With DFT-PBEsol, we obtain for the band of the symmetric W-F stretch of F bonded to W (one mode per cell) at the reacting site after the step O-H* + WF6 → O-WF5* + HF on hydroxylated monoclinic HfO2(-111), with 2.3 terminal OH and 2.3 bridging OH per nm² (1.3 nm² cell) (remark: such values missed their lab check in r2SCAN+rVV10; other bonds also changed, which the equation doesn't show; the product may have lower forms) a harmonic frequency of 700 1/cm. Calculations on the band of the bend of CH bonded to two C and Hf (mixed with the C-C stretch of CH bonded to two C and Hf; the highest in wavenumber of 5 such; 2 modes per cell) at the reacting site after the step O-Hf(C5H5)(NMe2)(OH)* + H2O → O-Hf(C5H5)(OH)2* + HNMe2 (earlier: HfCp(NMe2)3 binds at O-H and loses NMe2 as HNMe2, then H2O replaces the grafted group's NMe2 with OH, releasing HNMe2) on hydroxylated α-cristobalite SiO2(101) (single silanols, 4.9 OH/nm²) (simulation cell of 1.6 nm²) with r2SCAN+rVV10 (remark: such values missed their lab check in r2SCAN+rVV10; the product may have lower forms) yield an intensity-weighted harmonic frequency ΣI_iω_i/ΣI_i of 1463 1/cm and a harmonic frequency with H replaced by D of 1349 1/cm.